{"compound": "slab model of the orthorhombic Pca21 Hf0.5Zr0.5O2 (100) surface (free-standing, 4 cation layers)", "system": "c is the polar axis, cation planes alternate between Hf and Zr, equilibrium in-plane lattice, areas of the original cut, nothing adsorbed, face names follow the as-cut polarization", "method": "one-shot HSE06 on r2SCAN+rVV10 orbitals and geometries", "remark": "not checked against measurements; the film left that phase as it relaxed, and what it became depends on the search", "slab energy in excess of the bulk crystal divided by the total area of both surfaces [J m-2]": 0.820, "ΔE_tot w.r.t. the bulk P21/c phase [meV per cation]": 392.3}
{"compound": "slab model of the orthorhombic Pca21 HfO2 (101) surface (free-standing, 8 cation layers)", "system": "polarization along c, H2O adsorbed on both sides, 3 per side per 36 Å² surface cell", "method": "PBEsol on r2SCAN+rVV10 geometries", "remark": "not checked against measurements; includes the effect of the field from its faces' net charge; it may have no barrier to the lower form; only metastable", "slab energy in excess of the bulk crystal and free H2O at 0 K, divided by the total area of both surfaces [J m-2]": -0.026, "relative energy (references: bulk monoclinic P21/c and free H2O, 0 K) [meV per cation]": 52.5}